Simulation summary

| Formula | Symmetry | System | Theory | Result |
|---|---|---|---|---|
| Mn₃BeSe₄ | R3m | in the BeZn₃Se₄ lattice | HSE06 | magnetic moment per atom 1.88 Bohr magnetons per atom |
| Al₇P₄As₃ | R3m | - | LDA | calculated minimum direct band gap 2.263 eV |